First-principles data

r2SCAN run on In2AlN3 in P-3m1, -2.4% biaxial strain in the (0001) plane finished: ε⊥ (normal to the (0001) plane) = 1.043 %
PET-OMat-S (machine-learned potential) run on monoclinic Ag2AuPd5 in P2/m, no. 10 finished: B0 = 141 GPa